formula	method	remark	static dielectric constant
non-crystalline SiYON (24.5 at.% Si, 15 at.% Y, 38.1 at.% O and 22.4 at.% N)	r²SCAN	a learned potential made the glass	12.132
non-crystalline silicon magnesium oxide (Si0.63Mg0.37O1.63)	r²SCAN	a learned potential made the glass	5.923
non-crystalline Se-Ge-In (37 at.% Ge and 18 at.% In, balance Se)	r²SCAN	a learned potential made the glass	24.397
non-crystalline Si0.575N0.425:H (27 at.% H, 2.491 g/cm3)	r²SCAN	a learned potential made the glass	9.011
non-crystalline Si0.934B0.066:H (24 at.% H, 1.995 g/cm3)	r²SCAN	a learned potential made the glass	14.137
amorphous Si90Zr10 oxynitride with 20% N	r²SCAN	a learned potential made the glass	5.749
non-crystalline Se-As-Ge (31 at.% As and 10 at.% Ge, balance Se)	r²SCAN	a learned potential made the glass	11.222
non-crystalline Si0.603C0.397:H (32 at.% H, 2.045 g/cm3)	r²SCAN	a learned potential made the glass	7.669